First-principles data

1. isolated slab with 5 metal-atom layers built from bulk P21/c ZrO$_{2}$ in the ($\bar{1}$01) orientation, unpassivated: HSE06 on r²SCAN+rVV10 geometries (remark: this method missed its lab check; the k-mesh can miss a band edge) ionisation energy (from the bulk band edge, mean of both faces) 7.59 eV